First-principles data

Q: What does DFT (PBEsol) give for TiVSiGe in Pm (-0.8% biaxial strain in the (010) plane)?
A: The cell length a is 2.778 Å, the unit-cell parameter b is 3.699 Å, the lattice constant c is 5.601 Å, the ρ_calc is 5.906 g/cm3, the avg. NN distance r_NN is 2.510 Å and the distance from germanium to the closest atom in its first coordination shell is 2.544 Å.

Q: What does DFT (PBE) give for a 2D slab of MoS2 (isotropic in-plane strain of -0.8%)?
A: The frequency of the lowest Γ-point optical mode (negative values denote imaginary frequencies) is 280.3 cm⁻¹.

Task: estimate the PBE+D3(BJ) result for Zr4S3Se4Te in Cm, #8.
Answer: calculated energy gap 0.00 eV

Task: estimate the DFT (PBEsol) result for ordered Sn0.5Si0.5O2 in P2_12_12, #18.
Answer: conduction-band effective mass 0.27 m0

Task: estimate the DFT (PBEsol) result for Co2NiCu in R3m, #160 (+2.4% (10-10) biaxial strain).
Answer: magnetic moment per atom 0.92 μB per atom

Task: estimate the PBE+U result for Gd3Cu4Ga4 in Cm, #8.
Answer: cell length a 7.465 Å, unit-cell parameter b 10.62 Å, lattice constant c 6.509 Å and ∠(a, c) of the conventional cell 125.0 °

Q: What does SevenNet-l3i5 (machine-learned potential) give for SrCdO2 in R-3m?
A: The G_VRH is 32.25 GPa, the E_VRH is 86.74 GPa, the stiffness matrix element C11 is 145.7 GPa, the stiffness matrix element C12 is 77.56 GPa, the stiffness matrix element C13 is 60.87 GPa and the stiffness matrix element C33 is 148.4 GPa.

Q: What does DFT-LDA give for Ni3Au in Imm2, #44 (+1.5% (010) biaxial strain)?
A: The magnetic moment per atom is 0.39 μB per atom.
Measurements on unstrained Ni0.75Au0.25 (alloy, Fm-3m) find a saturation moment per atom of 0.32 μB (quenched solid solution, from saturation magnetisation extrapolated to 0 K).